Calculated properties

rutile SnO2, +1.6% uniaxial strain along [110] | r2SCAN | calculated lowest direct bandgap: 1.678 eV [measured: SnO2 (P42/mnm): band gap = 3.5 eV (n-type electrode)]
Sc2YAl2N5 (R3m), +1.5% biaxial strain in the (0001) plane | HSE06 | calculated lowest direct bandgap: 2.343 eV | strain energy: 7.611 meV atom⁻¹ | average in-plane stress (tensile positive): 7.418 GPa
Re2S3Te (Pm, No. 6) | HSE06+D3(BJ) (remark: doubtful) | calculated lowest direct bandgap: 1.064 eV
AgBSe2 (Cc, No. 9), at 2 GPa | HSE06 | calculated lowest direct bandgap: 2.149 eV
zirconium tin sulfide ZrSn3S8 (R-3m, No. 166), on the lattice of ZrSn3Se8 | sX-LDA | calculated lowest direct bandgap: 1.027 eV
In3Al2P4As (R3m, No. 160) | r²SCAN+D4 | calculated lowest direct bandgap: 1.642 eV
calcium lead hafnium oxide CaPbHf2O6 (Imm2, No. 44) | r2SCAN | calculated lowest direct bandgap: 4.019 eV
zincblende GaAs, +1.5% shear strain between [110] and [001] | r²SCAN+D3(BJ) | calculated lowest direct bandgap: 1.011 eV [measured: unstrained GaAs (F-43m): band gap = 1.35 eV (direct)]
Sb2Se2Te (R3m, No. 160) | LDA | calculated lowest direct bandgap: 0.303 eV
NaC2S2 (C2/m, No. 12) | PBEsol | calculated lowest direct bandgap: 1.465 eV
CdSb2PbO6 (R3, No. 146) | LAK | calculated lowest direct bandgap: 1.844 eV
AgCaSbO4 (I-4, No. 82) | HSE06 (remark: doubtful: it relaxed to a cell whose proportions differ from the given one's by over 8%) | calculated lowest direct bandgap: 3.079 eV | hole eff. mass (directional harmonic avg.): 6.161 mₑ
PbMg3SeTe3 (P3m1, No. 156) | HSE06 | calculated lowest direct bandgap: 2.358 eV
cadmium mercury zinc selenide CdHgZn4Se6 (P3m1, No. 156) | DSH+SOC | calculated lowest direct bandgap: 1.419 eV
Sr2Zn2Sb2O (P63/mmc, No. 194) | HSE12s | calculated lowest direct bandgap: 1.773 eV
SrHgAsI (R-3m, No. 166) | HSE06+D3(BJ) | calculated lowest direct bandgap: 0.198 eV